Computed values

r2SCAN on HSE06 geometries run on 3C-SiC (space group F-43m, #216), silicon-site aluminum adjacent to silicon-site boron (AlSi–BSi), 3C polytype, charge -1, spin 1/2, about Cs symmetry, nucleus: C with 4 Si at 1.88 to 1.89 Å, 2.97 Å from the atom with the most spin, mean of 2 alike finished: net spin within the atom's Voronoi cell = 0.039 electrons
DD-PBE0 on HSE06 geometries run on diamond cubic Si, substitutional zinc adjacent to an interstitial lithium atom (Zn_Si–Li_i), charge 0, spin 1/2, about C1 symmetry, nucleus: Si with 4 Si at 2.35 to 2.36 Å, 3.81 Å from the atom with the most spin (remark: probably depends on the cell's size) finished: net spin within the atom's Voronoi cell = 0.020 electrons
r2SCAN on HSE06 geometries run on monoclinic HfO2 (space group P2_1/c, #14), oxygen-site sulfur adjacent to a vacant oxygen site (SO–VO), charge -1, spin 1/2, on the O site with 3 Hf at a mean 2.08 Å and the O site with 3 Hf at a mean 2.08 Å, about C1 symmetry, nucleus: Hf with 7 O at 2.05 to 2.24 Å, 3.38 Å from the atom with the most spin (remark: this charge is never the stable one) finished: net spin within the atom's Voronoi cell = 0.017 electrons
r2SCAN on HSE06 geometries run on wurtzite AlN (space group P63mc), Be on Al's site next to Y on Al's site, charge 0, spin 1/2, about C1 symmetry, nucleus: Y with 5 N at 2.13 to 2.87 Å, part of the defect, 2.19 Å from the atom with the most spin finished: net spin within the atom's Voronoi cell = 0.054 electrons
PBEsol on HSE06 geometries run on monoclinic ZrO2 (space group P21/c), vanadium (V, which isn't a vacancy) on Zr's site, charge +2, spin 1/2, about C1 symmetry, nucleus: Zr with 7 O at 2.01 to 2.32 Å, 2.15 Å from the atom with the most spin (remark: a lower, rearranged state exists) finished: net spin within the atom's Voronoi cell = -0.010 electrons
r2SCAN on HSE06 geometries run on zinc blende GaP, gallium-site magnesium adjacent to an interstitial hydrogen atom (Mg_Ga–H_i), charge -1, spin 1/2, about Cs symmetry, nucleus: Ga with 4 P at 2.35 to 2.36 Å, 3.87 Å from the atom with the most spin (remark: this charge is never the stable one) finished: net spin within the atom's Voronoi cell = 0.025 electrons
r2SCAN on HSE06 geometries run on diamond (C), substitutional boron adjacent to substitutional magnesium (BC–MgC), charge +1, spin 1, about C3v symmetry, nucleus: C with 4 C at 1.53 to 1.54 Å, 2.35 Å from the atom with the most spin, mean of 6 alike finished: net spin within the atom's Voronoi cell = 0.037 electrons
PBEsol on HSE06 geometries run on rutile SnO2 (space group P4_2/mnm, #136), tin-site technetium (TcSn), charge 0, spin 3/2, about D2h symmetry, nucleus: Sn with 6 O at 2.06 to 2.07 Å, 3.19 Å from the atom with the most spin, mean of 2 alike finished: net spin within the atom's Voronoi cell = 0.015 electrons
PBEsol on HSE06 geometries run on A-type La2O3, oxygen-site nitrogen adjacent to an interstitial hydrogen atom (N_O–H_i), charge -1, spin 1/2, on the O site with 6 La at a mean 2.73 Å, about C3v symmetry, nucleus: La with 7 O at 2.30 to 2.78 Å, 4.6 Å from the atom with the most spin, mean of 3 alike (remark: this charge is never the stable one) finished: net spin within the atom's Voronoi cell = 0.008 electrons
DD-PBE0 on HSE06 geometries run on ZrSiO4 (space group I4_1/amd, #141), oxygen-site nitrogen adjacent to zirconium-site yttrium (NO–YZr), charge 0, spin 1, about Cs symmetry, nucleus: Si with 3 O at 1.58 to 1.60 Å and 1 N at 1.78 Å, 1.78 Å from the atom with the most spin finished: net spin within the atom's Voronoi cell = 0.001 electrons
DD-PBE0 on HSE06 geometries run on cubic InP (space group F-43m, #216), phosphorus-site gallium (GaP), charge 0, spin 1, about C3v symmetry, nucleus: In with 4 P at 2.55 to 2.56 Å, 6.55 Å from the atom with the most spin, mean of 3 alike (remark: the ground state is unsure) finished: net spin within the atom's Voronoi cell = 0.007 electrons
r2SCAN on HSE06 geometries run on HfZrO4 (space group Pc, #7), zirconium-site lanthanum adjacent to hafnium-site tungsten (LaZr–WHf), polar orthorhombic phase, Hf and Zr in alternate (001) planes, charge 0, spin 1/2, about C1 symmetry, nucleus: Hf with 7 O at 2.04 to 2.25 Å, 3.84 Å from the atom with the most spin finished: net spin within the atom's Voronoi cell = 0.004 electrons
PBEsol on HSE06 geometries run on hafnon (HfSiO4), silicon-site aluminum adjacent to oxygen-site nitrogen (AlSi–NO), charge +1, spin 1/2, about C1 symmetry, nucleus: Hf with 7 O at 2.01 to 2.43 Å and 1 N at 2.15 Å, 2.15 Å from the atom with the most spin (remark: this charge is never the stable one) finished: net spin within the atom's Voronoi cell = -0.006 electrons
HSE06 run on α-quartz SiO2 (space group P3_221, #154), silicon-site tin adjacent to silicon-site zirconium (SnSi–ZrSi), charge +1, spin 1/2, about C1 symmetry, nucleus: Si with 4 O at 1.60 to 1.61 Å, 3.38 Å from the atom with the most spin finished: net spin within the atom's Voronoi cell = 0.000 electrons